Within a search for surface states (r2SCAN), TlPaO3 in Pm-3m is found to have a computed surface Eg with a semi-local functional of 3.00 eV.

Sn8Te7Se in R3m was studied in a search for surface states (r2SCAN+rVV10, from the crystal's gap and with no slab) (remark: with no slab calculated), where its computed surface Eg with a semi-local functional equals 0.00 eV.

Within a search for surface states (r2SCAN), holmium tantalate (HoTaO₄) in P2/c, no. 13 (remark: 4f levels left out) is found to have a computed surface Eg with a semi-local functional of 4.56 eV.

AgZn2GaSe4 in I-42m was studied in a search for surface states (r2SCAN) (remark: may differ on a face or cut of like energy), where its computed surface Eg with a semi-local functional equals 1.27 eV.

Cd2 Cu1 Ga1 Te4 in I4̄2m, no. 121 was studied in a search for surface states (r2SCAN+rVV10) (remark: may differ on a face or cut of like energy), where its computed surface Eg with a semi-local functional equals 0.80 eV.

Cu2Cd3P10 in R3m was studied in a search for surface states (r2SCAN) (remark: a learned potential puts a cut that couldn't be used 0.06 J/m² lower), where its computed surface Eg with a semi-local functional equals 0.76 eV.

Within a search for surface states (r2SCAN+rVV10, from the crystal's gap and with no slab), Ag1 Sb1 Te1 in C2/m, no. 12 (remark: with no slab calculated) is found to have a computed surface Eg with a semi-local functional of 0.00 eV.

Within a search for surface states (r2SCAN), cadmium orthogermanate (Cd₂GeO₄) in Pnma, no. 62 is found to have a computed surface Eg with a semi-local functional of 1.91 eV.

LaLuO3 in Pnma was studied in a search for surface states (r2SCAN) (remark: may differ on a face or cut of like energy), where its computed surface Eg with a semi-local functional equals 3.59 eV.